First-principles data

F_i at the In0.5Al0.5P/In0.5Ga0.5P(001) heterointerface, 1.55·10¹⁴ at./cm²; r²SCAN; interstitial site energy in the bulk-like region of In0.5Ga0.5P, referenced to the main interfacial site: 0.63 eV; interstitial site energy at the interface, referenced to the main interface site: 0.00 eV; interstitial site energy in the bulk-like region of In0.5Al0.5P, referenced to the main interfacial site: 0.06 eV
P-4m2 AlInP2(112) [zincblende (110)] on Ia-3 In2O3(110); r2SCAN+rVV10 with HSE06 band edges; barrier height for holes going from AlInP2 to In2O3: 1.53 eV; barrier height for electrons going from In2O3 to AlInP2: 1.12 eV
iridium triarsenide (100) [Im-3] grown on Cu2ZnGeTe4(001) [I-4]; r2SCAN+rVV10; work of separation W_sep: 1.23 J/m2; shortest interatomic distance across the interface: 2.43 Å
largely disordered Pd3La on amorphous ZrO2 with 2 O/nm² between them; r²SCAN (remark: a learned potential made the glass; this method failed its lab check); effective metal work function: 4.141 eV
vanadium aluminum carbide (0001) [P63/mmc] grown on copper cadmium germanium selenide (103) [I-42m]; r2SCAN+rVV10; shortest interatomic distance across the interface: 2.38 Å; interfacial dipole shift: -0.20 eV
monolayer WSi2N4 on Mo(111); r2SCAN+rVV10 with HSE06 band edges (remark: this method failed a lab check: a barrier's change between two contacts, against spectra); Schottky barrier Φn: 0.24 eV; Schottky barrier Φp: 2.454 eV
NbPd3(112) [I4/mmm] grown on antimony telluride (0001) [R-3m]; r2SCAN+rVV10; shortest interatomic distance across the interface: 2.58 Å; interfacial dipole shift: 0.54 eV
dinickel germanide (001) [Pnma] grown on indium tantalate (110) [P2/c]; r2SCAN+rVV10 (remark: this method failed a lab check: work of separation); work of separation W_sep: 1.85 J/m2
anti-CdI2-type tantalum hemicarbide (01−11)/nickel monoaluminide (110) interface; r2SCAN+rVV10; work of separation W_sep: 3.31 J/m2; work of adhesion (lesser of the work of separation and twice the metal surface energy): 3.31 J/m2; wetting angle θ: 49 degrees; separation between the metal and substrate slabs: 2.07 Å
substitutional In on the Ga site at the Pd(001)/GaAs(001) interface, 1.56·10¹⁴ at./cm²; HSE (remark: an idealized interface; the same calculation in r2SCAN failed its lab check on Si and Ge); electron barrier height: 0.81 eV; Schottky barrier height for holes: 0.54 eV
anti-anatase-type dimolybdenum nitride (101)/osmium(0001) interface; r2SCAN+rVV10; work of separation W_sep: 4.32 J/m2; work of adhesion (lesser of the work of separation and twice the metal surface energy): 4.32 J/m2; wetting angle θ: 79 degrees; separation between the metal and substrate slabs: 1.92 Å
chromium aluminum carbide (0001) [P63/mmc] on top of germanium nitride (10-10) [P31c]; r2SCAN+rVV10 with HSE06 band edges (remark: this method failed a lab check: a barrier's change between two metals on one substrate); Schottky barrier Φn: 1.08 eV; Schottky barrier Φp: 2.74 eV
rock salt-type hafnium nitride (110)/gallium(010) interface; r2SCAN+rVV10; work of separation W_sep: 2.72 J/m2; work of adhesion (lesser of the work of separation and twice the metal surface energy): 2.64 J/m2; wetting angle θ: 0 degrees; separation between the metal and substrate slabs: 2.18 Å
yttrium indium oxide/calcium stannate heterojunction, (001) orientation, at the in-plane lattice constant of YInO3; a dielectric-dependent hybrid+SOC; barrier height for holes going from YInO3 to CaSnO3: 1.085 eV; calculated band gap Eg of YInO3: 4.797 eV; calculated band gap Eg of CaSnO3: 4.714 eV
zinc metasilicate (100) [C2/c] grown on zinc sulfide (110) [F-43m]; r2SCAN+rVV10; work of separation W_sep: 0.85 J/m2; shortest interatomic distance across the interface: 2.01 Å; interfacial dipole shift: -0.59 eV
CuAl2-type dinickel boride (101)/scandium trialuminide (111) interface; r2SCAN+rVV10 (remark: this method failed its lab check); work of separation W_sep: 3.83 J/m2; work of adhesion (lesser of the work of separation and twice the metal surface energy): 3.00 J/m2; wetting angle θ: 0 degrees
cubic perovskite-type potassium tantalate (110)/hafnium(0001) interface; r2SCAN+rVV10; separation between the metal and substrate slabs: 1.17 Å
MoTeS/platinum ditelluride heterobilayer; HSE06 with r2SCAN's spin-orbit shift (remark: unreliable, as it has next to no gap); calculated band gap Eg of PtTe2: 0.646 eV; calculated band gap Eg of MoTeS: 1.490 eV
interface between LaCu2 and indium phosphide (100); r2SCAN with HSE06 band edges (remark: this method failed its lab check); Schottky barrier Φn: -0.10 eV; Schottky barrier Φp: 1.43 eV
Fm-3m Co2FeAl(100) on P4/nmm BaHfN2(001); r2SCAN+rVV10; shortest interatomic distance across the interface: 1.99 Å; interfacial dipole shift: 3.48 eV
platinum diselenide/tin monosulfide heterobilayer; r2SCAN+rVV10 with HSE06 band edges; barrier height for electrons going from SnS to PtSe2: -0.894 eV
calcium peroxide (001) [I4/mmm] grown on SrCaSn(100) [Pnma]; r2SCAN+rVV10; work of separation W_sep: 2.43 J/m2; shortest interatomic distance across the interface: 2.10 Å; interfacial dipole shift: 0.88 eV
pentatitanium trisilicide (0001) [P63/mcm] grown on TaNi2(110) [I4/mmm]; r2SCAN+rVV10; work of separation W_sep: 4.30 J/m2; shortest interatomic distance across the interface: 2.24 Å; work function difference (Ti5Si3 minus TaNi2): -0.49 eV
1L palladium diselenide in contact with platinum(100); r2SCAN+rVV10 (remark: the sheet didn't stay whole); work of separation without relaxation: 2.770 J/m2; sheet-to-surface distance: 1.977 Å; WF of the contact: 5.803 eV; change in E_vac after adding the 2D layer: -0.643 eV